Within r2SCAN on r2SCAN+rVV10 geometries, a C atom (in a molecule with no bond to the surface; bonded to 3 H and O; C-O 1.41 Å) of intact adsorbed Hf(OMe)4 on α-cristobalite SiO2(101) with 2.4 OSiMe3 and 2.4 OH per nm² (coverage 0.61 per nm²) (remark: one of several forms of this termination) is found to have a ground-state QTAIM charge of C of 0.55 e, a final-state Bader charge of C, including the core-hole charge of -0.53 e and a screening electrons gained by the adsorbate with the core hole (Bader count, which overstates charge transfer) of 0.07.

Within hybrid DFT (HSE06), the N-N pair (N$_{\mathrm{O}}$–N$_{\mathrm{O}}$) in rutile SnO$_2$ (P4$_2$/mnm) (charge +1, spin 1/2, about C1 symmetry, nucleus: N with 1 N at 1.42 Å and 2 Sn at 2.09 to 2.13 Å, part of the defect and with the most spin) (remark: this charge is never the stable one) is found to have a ¹⁴N HFC principal value A$_{ii}$ (lowest in magnitude) of 0.98 MHz, a ¹⁴N HFC principal value A$_{ii}$ (second largest in magnitude) of -1.36 MHz, a largest-magnitude principal component of the nitrogen-14 hyperfine interaction of 102 MHz and a core-polarization correction to the ¹⁴N Fermi-contact hyperfine coupling of -34.8 MHz.

Within PBEsol ΔSCF on HSE06 geometries, an Al atom (bonded to 5 O at 1.79 to 2.12 Å; bonded to the added O; 2.7 Å into the amorphous Al2O3 from the interface) at interstitial O (charge 0; 2.9 Å into the amorphous Al2O3 from the interface) in a stack of amorphous InGa$_3$Zn$_2$O$_8$ with an amorphous Al$_2$O$_3$ overlayer (remark: atoms' shifts narrowly missed their lab check; one small model of the interface; includes a wider rearrangement of the stack; the frozen core made Al's shifts 12% off in test molecules) is found to have an Al 2p BE shift (reference: mean peak position inside the amorphous Al$_2$O$_3$, defect absent) of -0.08 eV, an Al 2p ΔBE (initial-state part, ref. mean BE inside a-Al$_2$O$_3$ without the defect) of 0.01 eV and a ΔBE(Al 2p), final-state component, w.r.t. avg. BE inside defect-free a-Al$_2$O$_3$ of -0.09 eV.

A Zn atom (bonded to 4 O; 3.46 Å from the defect) at an O vacancy holding one H (charge -1; as H on metal; the missing O was bonded to 2 In and 1 Ga; nearest metals In at 2.0 Å, Ga at 2.2 Å, In at 2.3 Å, In at 3.4 Å and Ga at 3.6 Å) in non-crystalline In–Ga–Zn oxide with [In]:[Ga]:[Zn] = 3:1:1 was studied in HSE06 on r2SCAN geometries (remark: such values missed their lab check; a learned potential made the glass; metals trap two of the electrons, and in HSE06 such forms are almost never as stable as charge +1), where its electric quadrupole interaction constant C_Q(⁶⁷Zn) equals 39.5 MHz.

Within DFT (r2SCAN), Co (P6$_3$/mmc) (strained along the (11$\bar{2}$0) plane normal, no lateral cell relaxation) (remark: past the peak, where the crystal may have given way) is found to have a true stress at 4.9% tensile strain of -3.55 GPa.

the NH$_3$-assisted hydrolysis of the Si–Si bond in the silicon cluster model SiH(SiH$_3$)F-SiH$_3$ in aqueous solution (explicit solvation by 3 further H2O, 1 mol dm⁻³ etchant, associative mechanism as an alternative to the lowest route found) was studied in DLPNO-CCSD(T)/CBS//B3LYP-D4 plus ωB97M-V/SMD solvation (remark: this method missed its lab check), where its Gibbs free energy of activation ΔG‡ at 25 °C for the greatest climb from the reactants or any previously reached minimum equals 69.6 kJ/mol.

SiHCl$_3$(a) → SiHCl$_2$(a) + Cl(a) on Si-terminated t-WSi$_2$(112) predosed to a coverage of 14.5 F atoms/nm² (supercell area of 1.24 nm²) was studied in harmonic transition-state theory on r2SCAN+rVV10//rev-vdW-DF2 (remark: the same calculation in rev-vdW-DF2 missed its lab check on clean surfaces' barriers; the layer has a lower arrangement that the search missed; the surface itself rearranges; counts from the reactant's rearranged layer; the top may be too high, as its layer is in a higher form than the reactant's; may include a further rebuilding of the surface; only an estimate, as no saddle converged), where its log10(s$_r$) at 300 °C, with s$_r$ the reactive sticking coefficient without blocking by the layer equals -23.3.

Within B2GP-PLYP-D3(BJ)//ωB97X-D3(BJ), the gas-phase ion-pair formation e⁻ + SnMe(NMe2)3 → SnMe(NMe2)2⁻ + NMe2⁺ (rearranged) + e⁻ (remark: not checked against measurements) is found to have a 0 K thermochemical limit for the reaction of 6.34 eV.

the gas-phase dissociation Pt(CO)3(PMe3)⁻ (in loosely held pieces) → Pt(CO)2(PMe3)⁻ + CO was studied in ωB97M-V//ωB97X-D3(BJ) (remark: not checked against measurements), where its dissociation energy at 0 K equals 0.55 eV.

An O atom (bonded to 2 In and 1 Ga; 3.53 Å from the defect) at an O vacancy holding one H (charge -1; as H on metal; the missing O was bonded to 2 In and 2 Ga; nearest metals In at 1.6 Å, In at 2.1 Å, Ga at 2.2 Å, Ga at 2.3 Å and Zn at 3.4 Å) in non-crystalline In–Ga–Zn oxide with [In]:[Ga]:[Zn] = 2:3:1 was studied in LAK on r2SCAN geometries (remark: such values missed their lab check; a learned potential made the glass; metals trap two of the electrons, and in HSE06 such forms are almost never as stable as charge +1), where its ¹⁷O quadrupolar coupling constant C_Q equals 3.82 MHz.

Within RPBE-D3//r2SCAN+rVV10, O3 adsorbed on GaN(10-10), with one NH2 on each top Ga and one H on each top N (coverage 1.01 per nm², reacted: split into NOH2 (with NH2 from the surface, unbound) and O2 (on Ga), 1 O-O bond opened) (remark: not checked against measurements; other products may be lower) is found to have a reactive adsorption energy E$_{ads}$ vs. gas-phase adsorbate (more negative = stronger binding) of -1.32 eV.

Within rev-vdW-DF2//r2SCAN+rVV10, the reaction Ca* + 2 F* + H2(g) → Ca vacancy + CaHF(g) + HF(g) at a top Ca atom (originally bonded to 7 F) on (111) facet of CaF$_2$ (1.52 nm² supercell) (remark: r2SCAN+rVV10 missed its lab check on which materials etch) is found to have an energy of the overall reaction per atom removed of 8.15 eV.

The F-Zn pair (F$_{\mathrm{O}}$–Zn$_{\mathrm{Al}}$) in sapphire (Al$_2$O$_3$) (charge +1, spin 1/2, about C1 symmetry, nucleus: O with 3 Al at 1.88 to 1.89 Å and 1 Zn at 2.17 Å, 2.57 Å from the atom with the most spin) was studied in r2SCAN on HSE06 geometries (remark: in a test radical the isotropic part was over 25% off the all-electron value), where its isotropic ¹⁷O HFCC equals -14.4 MHz and its anisotropic ¹⁷O hyperfine coupling constant b (A∥ = a + 2b) equals -11.2 MHz.

Within DFT (r2SCAN), O_i point defect near the interface of a-HfO$_2$ on a-InGaZnO$_4$ (d = 0.7 Å from interface 2 (a-InGaZnO$_4$ side), Hf_1In_1O_1 neighbour shell at q = +1, Hf_2In_1 at q = -2) (remark: one site in one model; shallow levels aren't counted) is found to have a stable charge state q at E$_F$ = E$_V$ (amorphous InGaZnO$_4$) of 1 e and a stable charge state at the CBM of amorphous InGaZnO$_4$ of 0.00 e.

gallium- and gadolinium-codoped wurtzite AlN, with 8.33% and 8.33% of cation sites occupied, respectively (zero stress, single Al$_{40}$Ga$_4$Gd$_4$N$_{48}$ SQS, homogeneous polarization switching via the nonpolar h-BN-like phase) was studied in DFT (r2SCAN) (remark: not checked against measurements), where its ΔE$_{sw}$ (switching barrier) equals 273.7 meV per formula unit and its energy of the switched state referenced to the as-built state, dopants staying on the same sites equals 3.2 meV per formula unit.

An O atom (neighbours In at 2.11 Å (which has 5 O), In at 2.11 Å (4 O), In at 2.13 Å (6 O), Zn at 2.23 Å (3 O); 2.64 Å from the defect) at an O vacancy with one H 2.9 Å away (charge 0; as H on metal; the missing O was bonded to 3 In and 1 Zn; the metals nearest to the vacant site are In at 2.1 Å, In at 2.2 Å, Zn at 2.3 Å, In at 2.3 Å and In at 3.6 Å) in amorphous In-Ga-Zn oxide (In:Ga:Zn = 4:1:1) was studied in HSE06 on r2SCAN geometries (remark: a learned potential made the glass; it may ionize in a larger cell; this form is never the stable one in HSE06), where its s-orbital spin population in the atom's PAW sphere equals 0.011 electrons and its p-electron spin moment of the atom within its PAW sphere equals 0.037 electrons.

the cyclo[C(O)CCHCHCHCH] surface species on iridium (100) was studied in r2SCAN+rVV10//rev-vdW-DF2 (remark: the same calculation in rev-vdW-DF2 missed its lab check), where its formation energy relative to H$_2$O(g), CH$_4$(g) and H$_2$(g) equals 6.22 eV.

O vacancy near the amorphous La$_2$O$_3$/amorphous HfO$_2$ interface (5.4 Å into the amorphous HfO2 from interface 1, total charge +1, reaction: H in the O vacancy → the vacancy + H on a nearby anion) was studied in r2SCAN + transition-state theory with a kT/h prefactor (remark: one path at one site in one model; a higher saddle may be missing; not checked against measurements), where its log10 of the forward rate constant (s⁻¹) from the ZPE-corrected barrier at 125 °C equals -31.3, its log10 of the forward rate constant (s⁻¹) from the ZPE-corrected barrier at 400 °C equals -13.0, its log10(k$_{reverse}$ [s⁻¹]) at 125 °C, incl. ZPE equals 4.8 and its log10(k$_{reverse}$ [s⁻¹]) at 400 °C, incl. ZPE equals 8.4.

Within hybrid DFT (HSE06), H-decorated O vacancy near the interface of amorphous SiO$_2$ on amorphous InGaZnO$_4$ (interface model 2) (within non-crystalline InGaZnO$_4$, 6.6 Å from interface no. 1) (remark: one site in one model; one charge is only metastable; the glass itself may hold the carrier; the passivant doesn't stay bonded at the defect; the defect moves or rebonds away from this site; an unsure charge correction; its depth differs with its charge; this method missed its lab check) is found to have an ε(+3/+1) − E$_{VBM}$, a-InGaZnO$_4$ of 3.50 eV.

Within RPBE on r2SCAN geometries, Mn in solid solution in RuSi (Pm$\bar{3}$m) (rich limits from the elemental reference phases or the onset of spontaneous vacancy formation, neglecting secondary compound phases) (remark: the same calculation in r2SCAN missed its lab check; this route is in doubt) is found to have an equilibrium activation energy for diffusion by the Ru vacancy mechanism, relative to its most stable site (Ru-rich limit) of 4.89 eV and an equilibrium activation energy for diffusion by the Ru vacancy mechanism, relative to its most stable site (Si-rich limit) of 4.42 eV.

A surface Cu atom (bonded to H and 9 Cu; 0.1 Å above the adsorbate-free surface's top heavy atom; one of 3 alike) beside the adsorbed product of the step H2O → OH* + H* (H2O dissociates at a bond to H) on clean (111) surface of copper (θ = 1.14 nm⁻²) was studied in r2SCAN on r2SCAN+rVV10 geometries (remark: the product may have lower forms), where its ground-state QTAIM charge of Cu equals 0.07 e and its final-state Bader charge of Cu, including the core-hole charge equals 0.56 e.

the reaction SiH3N(CH3)2* → N(CH3)2* + SiH3* on Si-terminated MnP-type RhSi(011) (axes b < a < c) precovered with 7.6 Cl per nm² (supercell area of 1.58 nm²) was studied in r2SCAN+rVV10//rev-vdW-DF2 (remark: the same calculation in rev-vdW-DF2 missed its lab check on clean surfaces' barriers), where its ΔΔE_TS (covered − clean, each vs. gas phase) equals 0.59 eV.

The reaction O-H* + O-TiCl3* → (O)2TiCl2* + HCl (later ligand exchange; following O-H* + TiCl4 → O-TiCl3* + HCl; the grafted Ti is bonded to two O and one OH of the surface) on amorphous Ta2O5 with 4.7 OH per nm² (1.27 nm² cell) was studied in ωB97M-V//r2SCAN+rVV10 (remark: not checked against measurements; may be largely strain; one patch of a glass that a learned potential made), where its energy change of reaction, final state = separated products equals 0.59 eV, its reaction energy ΔE before by-product desorption, products adsorbed equals 0.34 eV and its E$_{des}$ of the gaseous product equals 0.25 eV.

Within DFT (r2SCAN), interstitial C near the interface of SiO2 on the polar faces of 4H-SiC (model 3) (4.9 Å into the amorphous SiO2 from interface 1, the Si face, (0001), of 4H-SiC against SiO2, bonded to 1 O + 1 Si at charge +2, bonded to 1 O + 2 Si at charge -1) (remark: one site in one model; one charge is only metastable; includes a wider rearrangement of the stack; the same calculation in HSE06 missed its lab check) is found to have a +1/0 trap level above the valence band edge of 4H-SiC of -0.14 eV.